Relaxed structures from a DFT study of Nb on Mo's site beside P on S's site in free-standing monolayer 2H-MoS2

They can include metastable forms and reference structures, such as a clean host or a free molecule. Learned potentials proposed many of the starting structures, and made any amorphous part.

A slab (Mo35NbPS71, charge +1, net moment 3 μB), relaxed in rev-vdW-DF2:
108
Lattice="19.0201 0 0 -9.5101 16.4719 0 0 0 19" pbc="T T F"
S 3.179 1.824 7.937
S 6.347 1.83 7.931
S 9.51 1.831 7.928
S 12.673 1.83 7.931
S 15.841 1.824 7.936
S 0 1.876 7.918
S -1.586 4.608 7.922
S 1.586 4.608 7.922
S 4.758 4.578 7.928
S 7.926 4.576 7.927
S 11.094 4.576 7.927
S 14.262 4.578 7.928
S -3.171 7.333 7.924
S 0 7.337 7.924
S 3.171 7.333 7.924
S 6.341 7.321 7.925
S 9.51 7.319 7.926
S 12.679 7.321 7.925
S -4.75 10.064 7.925
S -1.583 10.072 7.924
S 1.583 10.072 7.924
S 4.75 10.064 7.924
S 7.924 10.062 7.926
S 11.096 10.062 7.926
S -6.321 12.795 7.927
S -3.162 12.81 7.926
S 0 12.813 7.926
S 3.162 12.81 7.926
S 6.321 12.795 7.926
S 9.51 12.811 7.934
S -7.877 15.531 7.92
S 7.877 15.531 7.919
S -4.733 15.551 7.931
S -1.579 15.556 7.928
S 1.579 15.556 7.927
S 4.733 15.551 7.931
Mo 6.355 -0.001 9.501
Mo 9.51 0 9.499
Mo 12.666 -0.001 9.5
Mo 4.76 2.747 9.498
Mo 7.929 2.746 9.499
Mo 11.091 2.746 9.499
Mo 14.26 2.747 9.497
Mo -1.595 2.782 9.498
Mo 1.594 2.782 9.499
Mo -3.175 5.506 9.493
Mo 0 5.516 9.497
Mo 3.175 5.506 9.493
Mo 6.343 5.494 9.496
Mo 9.51 5.491 9.496
Mo 12.677 5.494 9.496
Mo -4.755 8.239 9.495
Mo -1.586 8.247 9.495
Mo 1.586 8.247 9.495
Mo 4.755 8.239 9.495
Mo 7.924 8.233 9.495
Mo 11.096 8.233 9.495
Mo -6.334 10.97 9.496
Mo -3.166 10.981 9.496
Mo 0 10.985 9.496
Mo 3.166 10.981 9.496
Mo 6.334 10.97 9.496
Mo 9.51 10.977 9.495
Mo -7.898 13.7 9.498
Mo -4.743 13.719 9.5
Mo -1.581 13.726 9.498
Mo 1.581 13.726 9.498
Mo 4.743 13.719 9.499
Mo 7.898 13.7 9.498
Mo -6.306 16.461 9.507
Mo 6.306 16.461 9.506
Nb 9.51 16.465 9.51
S 3.176 1.829 11.066
S 6.347 1.832 11.068
S 9.51 1.831 11.07
S 12.674 1.832 11.068
S 15.844 1.829 11.066
P 0 1.896 11.081
S -1.59 4.611 11.069
S 1.59 4.611 11.069
S 4.757 4.582 11.064
S 7.926 4.578 11.067
S 11.094 4.578 11.067
S 14.263 4.582 11.064
S -3.171 7.332 11.066
S 0 7.339 11.067
S 3.171 7.332 11.066
S 6.341 7.322 11.065
S 9.51 7.32 11.065
S 12.679 7.322 11.065
S -4.75 10.063 11.067
S -1.583 10.071 11.068
S 1.583 10.071 11.068
S 4.75 10.063 11.067
S 7.924 10.061 11.065
S 11.096 10.061 11.065
S -6.321 12.791 11.07
S -3.161 12.807 11.07
S 0 12.811 11.069
S 3.161 12.807 11.069
S 6.321 12.791 11.07
S 9.51 12.805 11.061
S -7.873 15.521 11.082
S -4.728 15.548 11.075
S 4.728 15.548 11.074
S 7.873 15.521 11.082
S -1.577 15.554 11.071
S 1.577 15.554 11.071

A slab (Mo35NbPS71), relaxed in rev-vdW-DF2:
108
Lattice="19.0201 0 0 -9.5101 16.4719 0 0 0 19" pbc="T T F"
S 6.346 1.83 7.935
S 9.51 1.832 7.929
S 12.675 1.83 7.936
S 0 1.872 7.941
S -1.582 4.616 7.927
S 1.582 4.615 7.927
S 4.754 4.575 7.93
S 7.926 4.574 7.927
S 11.094 4.574 7.927
S 14.266 4.574 7.93
S -3.171 7.336 7.92
S 0 7.346 7.916
S 3.171 7.336 7.92
S 6.341 7.318 7.923
S 9.51 7.318 7.923
S 12.679 7.318 7.923
S -4.749 10.063 7.918
S -1.583 10.076 7.918
S 1.583 10.076 7.918
S 4.749 10.063 7.92
S 7.924 10.062 7.925
S 11.096 10.062 7.924
S -6.322 12.794 7.932
S -3.16 12.809 7.923
S 0.001 12.815 7.922
S 3.161 12.809 7.924
S 6.322 12.794 7.933
S 9.51 12.809 7.936
S -7.873 15.529 7.937
S -4.73 15.55 7.94
S 4.73 15.549 7.941
S 7.873 15.529 7.939
S -1.576 15.557 7.926
S 1.577 15.557 7.927
S 3.178 1.816 7.954
S 15.843 1.815 7.956
Mo 9.51 0.001 9.498
Mo 4.759 2.743 9.502
Mo 7.929 2.747 9.498
Mo 11.091 2.747 9.499
Mo 14.262 2.743 9.502
Mo -1.585 2.798 9.511
Mo 1.585 2.795 9.51
Mo -3.179 5.516 9.49
Mo 0 5.533 9.493
Mo 3.178 5.516 9.49
Mo 6.341 5.49 9.494
Mo 9.51 5.491 9.493
Mo 12.679 5.49 9.493
Mo -4.755 8.24 9.489
Mo 4.754 8.24 9.49
Mo 7.925 8.232 9.491
Mo 11.095 8.232 9.491
Mo -1.585 8.252 9.488
Mo 1.585 8.252 9.489
Mo -6.329 10.965 9.492
Mo -3.165 10.98 9.49
Mo 0 10.987 9.49
Mo 3.165 10.98 9.491
Mo 6.329 10.965 9.493
Mo 9.51 10.974 9.494
Mo -7.902 13.696 9.503
Mo -4.737 13.713 9.499
Mo -1.579 13.725 9.494
Mo 1.579 13.725 9.495
Mo 4.738 13.713 9.501
Mo 7.902 13.697 9.504
Nb 9.512 16.423 9.536
Mo -6.294 16.46 9.519
Mo -3.151 16.469 9.501
Mo 3.151 16.469 9.502
Mo 6.294 16.459 9.521
P -0.001 1.898 11.019
S 3.184 1.824 11.07
S 6.35 1.831 11.067
S 9.51 1.832 11.068
S 12.67 1.832 11.068
S 15.837 1.824 11.071
S -1.593 4.638 11.066
S 1.592 4.636 11.066
S 4.754 4.586 11.062
S 7.926 4.579 11.063
S 11.094 4.579 11.063
S 14.266 4.587 11.062
S -3.171 7.34 11.059
S 3.171 7.34 11.06
S 6.34 7.321 11.059
S 9.51 7.32 11.06
S 12.68 7.322 11.058
S 0 7.354 11.063
S -4.747 10.06 11.061
S -1.582 10.074 11.06
S 1.582 10.074 11.061
S 4.747 10.06 11.063
S 7.923 10.058 11.06
S 11.098 10.058 11.059
S -6.315 12.781 11.064
S -3.156 12.802 11.065
S 0 12.81 11.064
S 3.155 12.802 11.066
S 6.316 12.781 11.066
S 9.51 12.796 11.063
S -7.857 15.504 11.084
S -4.713 15.538 11.074
S 4.712 15.538 11.076
S 7.858 15.505 11.083
S -1.573 15.552 11.069
S 1.573 15.552 11.07

A slab (Mo35NbPS71, charge -1, net moment 1 μB), relaxed in rev-vdW-DF2:
108
Lattice="19.0201 0 0 -9.5101 16.4719 0 0 0 19" pbc="T T F"
S 3.175 1.818 7.943
S 6.342 1.828 7.935
S 9.509 1.829 7.932
S 12.678 1.828 7.932
S 15.846 1.818 7.941
S 0 1.872 7.921
S -1.58 4.608 7.921
S 1.581 4.608 7.923
S 4.752 4.574 7.932
S 7.924 4.573 7.931
S 11.095 4.573 7.929
S 14.268 4.574 7.928
S -3.168 7.332 7.923
S 0 7.341 7.921
S 3.169 7.331 7.924
S 6.338 7.319 7.928
S 9.51 7.318 7.927
S 12.682 7.319 7.926
S -4.748 10.065 7.924
S -1.583 10.074 7.923
S 1.583 10.074 7.923
S 4.748 10.064 7.924
S 7.923 10.064 7.927
S 11.097 10.065 7.926
S -6.325 12.799 7.929
S -3.162 12.81 7.927
S 0 12.814 7.926
S 3.162 12.81 7.926
S 6.325 12.799 7.927
S 9.51 12.812 7.932
S -7.878 15.532 7.918
S 7.879 15.532 7.917
S -4.737 15.551 7.935
S -1.58 15.555 7.93
S 1.579 15.555 7.929
S 4.737 15.551 7.933
Mo 4.756 2.743 9.5
Mo 7.926 2.744 9.5
Mo 11.094 2.744 9.499
Mo 14.264 2.743 9.496
Mo -1.583 2.782 9.497
Mo 1.584 2.781 9.498
Mo -3.171 5.508 9.49
Mo 0 5.522 9.493
Mo 3.171 5.508 9.493
Mo 6.338 5.49 9.496
Mo 9.51 5.49 9.496
Mo 12.682 5.49 9.494
Mo -4.752 8.239 9.492
Mo -1.584 8.249 9.492
Mo 1.584 8.249 9.493
Mo 4.752 8.239 9.494
Mo 7.924 8.234 9.494
Mo 11.096 8.234 9.493
Mo -6.33 10.972 9.494
Mo -3.165 10.982 9.494
Mo 0 10.986 9.494
Mo 3.165 10.981 9.494
Mo 6.33 10.972 9.494
Mo 9.51 10.978 9.493
Mo -7.906 13.704 9.497
Mo -4.741 13.718 9.499
Mo -1.58 13.725 9.498
Mo 1.58 13.725 9.497
Mo 4.741 13.717 9.497
Mo 7.906 13.704 9.496
Nb 9.511 16.446 9.509
Mo -6.308 16.462 9.509
Mo -3.157 16.467 9.502
Mo 0 16.47 9.5
Mo 3.157 16.467 9.499
Mo 6.308 16.462 9.507
S 3.166 1.826 11.065
S 6.341 1.829 11.068
S 9.511 1.83 11.067
S 12.679 1.829 11.065
S 15.853 1.826 11.062
P -0.001 1.903 11.083
S -1.585 4.61 11.065
S 1.584 4.609 11.066
S 4.75 4.579 11.062
S 7.924 4.577 11.064
S 11.097 4.577 11.063
S 14.27 4.579 11.059
S -3.168 7.331 11.061
S 0 7.342 11.064
S 3.167 7.332 11.063
S 6.338 7.321 11.061
S 9.51 7.321 11.061
S 12.682 7.321 11.059
S -4.748 10.063 11.063
S -1.583 10.072 11.063
S 1.583 10.072 11.064
S 4.748 10.064 11.063
S 7.923 10.064 11.059
S 11.097 10.063 11.059
S -6.325 12.794 11.065
S -3.161 12.806 11.067
S 0 12.81 11.066
S 3.161 12.806 11.066
S 6.324 12.794 11.064
S 9.51 12.807 11.058
S -7.878 15.523 11.083
S -4.73 15.545 11.073
S 4.73 15.546 11.07
S 7.878 15.523 11.081
S -1.578 15.553 11.07
S 1.579 15.553 11.069

A slab (Mo35NbPS71, charge -2), relaxed in rev-vdW-DF2:
108
Lattice="19.0201 0 0 -9.5101 16.4719 0 0 0 19" pbc="T T F"
S 3.171 1.82 7.908
S 6.342 1.824 7.916
S 9.51 1.826 7.921
S 12.678 1.824 7.917
S 15.848 1.819 7.909
S 0 1.877 7.874
S -1.581 4.605 7.902
S 1.581 4.605 7.902
S 4.751 4.576 7.914
S 7.924 4.573 7.921
S 11.096 4.573 7.921
S 14.269 4.575 7.915
S -3.167 7.333 7.914
S 0 7.339 7.91
S 3.167 7.333 7.913
S 6.337 7.322 7.921
S 9.51 7.321 7.923
S 12.683 7.322 7.921
S -4.748 10.067 7.919
S -1.582 10.073 7.917
S 1.582 10.074 7.917
S 4.748 10.067 7.919
S 7.922 10.067 7.922
S 11.098 10.067 7.922
S -6.326 12.801 7.914
S -3.161 12.808 7.917
S 0 12.811 7.919
S 3.161 12.809 7.918
S 6.325 12.802 7.915
S 9.51 12.813 7.919
S -7.881 15.532 7.886
S -4.737 15.548 7.911
S 4.738 15.548 7.912
S 7.881 15.533 7.886
S -1.579 15.551 7.918
S 1.58 15.551 7.918
Nb 0 0.011 9.464
Mo 4.753 2.741 9.475
Mo 7.924 2.741 9.486
Mo 11.096 2.741 9.486
Mo 14.267 2.74 9.476
Mo -1.582 2.766 9.464
Mo 1.582 2.767 9.463
Mo -3.166 5.504 9.475
Mo 0 5.514 9.476
Mo 3.166 5.504 9.474
Mo 6.336 5.489 9.484
Mo 9.51 5.488 9.488
Mo 12.684 5.489 9.484
Mo -4.75 8.239 9.486
Mo -1.582 8.247 9.484
Mo 1.583 8.247 9.484
Mo 4.75 8.239 9.486
Mo 7.923 8.236 9.488
Mo 11.098 8.236 9.488
Mo -6.33 10.978 9.487
Mo -3.164 10.982 9.488
Mo 0 10.985 9.488
Mo 3.164 10.982 9.488
Mo 6.33 10.978 9.487
Mo 9.51 10.982 9.485
Mo -7.908 13.713 9.478
Mo -4.742 13.721 9.484
Mo -1.58 13.724 9.488
Mo 1.58 13.724 9.488
Mo 4.742 13.721 9.485
Mo 7.907 13.713 9.478
Mo -6.318 16.458 9.476
Mo -3.161 16.464 9.484
Mo 0 16.467 9.488
Mo 3.161 16.464 9.485
Mo 6.318 16.459 9.477
S 3.148 1.828 11.033
S 6.332 1.827 11.048
S 12.688 1.827 11.049
S 15.872 1.828 11.034
S -1.577 4.578 11.041
S 1.578 4.578 11.041
S 4.742 4.57 11.042
S 14.277 4.57 11.043
S 9.51 12.821 11.041
S 9.51 1.827 11.054
P 0 1.882 11.126
S 7.92 4.572 11.052
S 11.099 4.573 11.052
S -3.164 7.323 11.051
S 0 7.33 11.051
S 3.164 7.323 11.051
S 6.335 7.319 11.052
S 9.51 7.32 11.054
S 12.685 7.319 11.052
S -4.749 10.066 11.056
S -1.582 10.069 11.056
S 1.582 10.069 11.056
S 4.749 10.066 11.056
S 7.923 10.069 11.052
S 11.097 10.069 11.052
S -6.331 12.809 11.052
S -3.164 12.81 11.056
S 0 12.811 11.058
S 3.164 12.81 11.057
S 6.331 12.809 11.053
S -7.899 15.547 11.06
S 7.899 15.547 11.06
S -4.745 15.553 11.051
S -1.583 15.554 11.056
S 1.582 15.554 11.056
S 4.746 15.553 11.052
